Crystal & Symmetry & Case & Method & Remark & Result \\
\hline
As4Al2NSb5 & Pm & - & v2-sregTM & - & density of electronic states g(E) within roughly 0.4 eV on either side of the Fermi level 0.256 states/eV per atom \\
LaRu12 & I4/mmm & on the lattice of LaFe12 & DFT (r2SCAN) & - & density of electronic states g(E) within roughly 0.4 eV on either side of the Fermi level 1.089 states/eV per atom \\
Ni3Ag6InSb & Cm & +0.5% axial strain in the [010] direction & hybrid DFT (HSE06) & - & density of electronic states g(E) within roughly 0.4 eV on either side of the Fermi level 0.318 states/eV per atom \\
Pt4SSe6Te & P3m1 & - & r2SCAN+SOC & - & density of electronic states g(E) within roughly 0.4 eV on either side of the Fermi level 0.257 states/eV per atom \\
FePdPt2Ni4 & P-4m2 & - & DFT (r2SCAN) & - & density of electronic states g(E) within roughly 0.4 eV on either side of the Fermi level 0.828 states/eV per atom; spin polarization P close to the Fermi level -65.95 %; maximum site-projected spin moment 3.222 μ_B \\
NiIn5 & I4/mcm & - & DFT (r2SCAN) & - & density of electronic states g(E) within roughly 0.4 eV on either side of the Fermi level 0.325 states/eV per atom; ΔE relative to Pmma 10.64 meV atom⁻¹ \\
W3GaC2 & P63/mmc & - & OFR2 & - & density of electronic states g(E) within roughly 0.4 eV on either side of the Fermi level 0.612 states/eV per atom \\
Hf3NbO8 & P-4m2 & -1.5% biaxial strain in the (001) plane & DFT (PBEsol) & doubtful: the average over energy may be far from the value at the Fermi level itself, and can even change the other way & density of electronic states g(E) within roughly 0.4 eV on either side of the Fermi level 0.307 states/eV per atom \\